How well do first-principles methods describe Y3Rh2 (I4/mcm)?

### Band gap
| source | value | notes |
|---|---|---|
| r2SCAN | 0.00 eV | calculated |
| expt. | 0 eV | a metal, no gap |